Calculated properties

| Crystal | System | Functional | Remark | Thermochemical threshold at 0 K [eV] |
|---|---|---|---|---|
| gas-phase dissociative electron attachment e⁻ + ZnEtPh → ZnEt⁻ + Ph | - | B2GP-PLYP-D3(BJ)//ωB97X-D3(BJ) | not checked against measurements | 2.79 |
| gas-phase dissociative ionization e⁻ + AlCl2(OEt) → AlCl(OEt) + Cl⁺ + 2 e⁻ | - | B2GP-PLYP-D3(BJ)//ωB97X-D3(BJ) | not checked against measurements | 17.86 |
| the gas-phase ion-pair formation e⁻ + Sb(OH)3 → Sb(OH)2⁺ + OH⁻ + e⁻ | - | PBE0-D3(BJ)//ωB97X-D3(BJ) | not checked against measurements | 9.57 |
| gas-phase dissociative electron attachment e⁻ + AlMe3(AsH3) → AlMe3⁻ + AsH3 | - | CCSD(T)//ωB97X-D3(BJ) | not checked against measurements | 0.34 |
| gas-phase ion-pair formation e⁻ + Mo(PhEt)(CO)2 → Mo(CO)2⁻ + PhEt⁺ + e⁻ | PhEt: ethylbenzene | r²SCAN-D4//ωB97X-D3(BJ) | not checked against measurements | 9.99 |
| gas-phase dissociative ionization e⁻ + InH3(SMe2) → InH2(SMe2)⁺ + H + 2 e⁻ | - | PBE0-D3(BJ)//ωB97X-D3(BJ) | not checked against measurements | 8.55 |
| gas-phase dissociative ionization e⁻ + NsBu2 → CH3CH2CH(CH3)N⁺ (rearranged) + CH3CHCH2CH3 + 2 e⁻ | parent molecule: di-sec-butylaminyl radical | ωB97M-V//ωB97X-D3(BJ) | not checked against measurements | 9.35 |
| dissociative electron attachment to gas-phase MoO2ClBr yielding MoOClBr⁻ + O | - | r²SCAN-D4//ωB97X-D3(BJ) | not checked against measurements | 4.46 |
| dissociative electron attachment to gas-phase InH2Br yielding InHBr⁻ + H | - | B2GP-PLYP-D3(BJ)//ωB97X-D3(BJ) | not checked against measurements | 0.57 |
| gas-phase dissociative ionization e⁻ + GeH3(tBu) → GeH3 + tBu⁺ + 2 e⁻ | - | ωB97M-V//ωB97X-D3(BJ) | not checked against measurements | 9.55 |
| dissociative ionization of gas-phase BH2F by electron impact to give BH2⁺ + F + 2e⁻ | - | B2GP-PLYP-D3(BJ)//ωB97X-D3(BJ) | not checked against measurements | 15.42 |
| the gas-phase ion-pair formation e⁻ + WF2Cl3 → WF2Cl2⁺ + Cl⁻ + e⁻ | - | r²SCAN-D4//ωB97X-D3(BJ) | not checked against measurements | 8.03 |
| gas-phase dissociative electron attachment e⁻ + toluene → Ph + CH3⁻ | - | r²SCAN-D4//ωB97X-D3(BJ) | not checked against measurements | 4.14 |
| gas-phase dissociative electron attachment e⁻ + AlH(iBu) → AlH⁻ + iBu | - | PBE0-D3(BJ)//ωB97X-D3(BJ) | not checked against measurements | 1.57 |
| the gas-phase dissociative ionization e⁻ + MgH(OH) → MgH + OH⁺ + 2 e⁻ | - | B2GP-PLYP-D3(BJ)//ωB97X-D3(BJ) | not checked against measurements | 17.66 |
| O⁻ + SbO⁺ ion-pair channel of gas-phase SbO2 under electron impact | - | CCSD(T)//ωB97X-D3(BJ) | not checked against measurements | 9.58 |
| gas-phase reaction e + AsOCl2 → AsOCl + Cl⁺ + 2e | - | ωB97M-V//ωB97X-D3(BJ) | not checked against measurements | 14.24 |
| gas-phase dissociative electron attachment e⁻ + TiCpH2 → TiCpH⁻ + H | - | r²SCAN-D4//ωB97X-D3(BJ) | not checked against measurements; a ground state's spin is unsure | 1.94 |
| gas-phase dissociative electron attachment e⁻ + GeCl2(NMe2)2 → GeCl(NMe2)2⁻ + Cl | - | B2GP-PLYP-D3(BJ)//ωB97X-D3(BJ) | not checked against measurements | 1.67 |
| gas-phase dissociative ionization e⁻ + AsCl2(NHtBu) → AsCl(NHtBu)⁺ + Cl + 2 e⁻ | - | ωB97M-V//ωB97X-D3(BJ) | not checked against measurements | 10.09 |
| gas-phase ion-pair formation e⁻ + NMe2Pr → (CH3)2NCHCH2CH3⁺ + H⁻ + e⁻ | parent molecule: N,N-dimethylpropylamine | B2GP-PLYP-D3(BJ)//ωB97X-D3(BJ) | not checked against measurements | 8.28 |
| gas-phase dissociative ionization e⁻ + iPr-amd → CH3CHNC(CH3)NCH(CH3)2 + CH3⁺ + 2 e⁻ | parent molecule: the neutral radical of the N,N'-diisopropylacetamidinato ligand | PBE0-D3(BJ)//ωB97X-D3(BJ) | not checked against measurements | 11.17 |
| gas-phase ion-pair formation e⁻ + Ni(C2Me2)(CO)3 → Ni(CO)3⁻ + MeC≡CMe⁺ + e⁻ | C2Me2: 2-butyne | r²SCAN-D4//ωB97X-D3(BJ) | not checked against measurements; the double hybrid and the other functionals disagree | 8.30 |
| formation of the Co(CO)(N2)⁺/NO⁻ ion pair in electron collisions with free Co(CO)(NO)(N2) molecules | - | r²SCAN-D4//ωB97X-D3(BJ) | not checked against measurements | 9.18 |